Computed values

With r2SCAN, we obtain for CoRhTe<sub>6</sub> (R-3, #148) a states at Fermi level with spin-orbit coupling of 0.35 per eV per atom.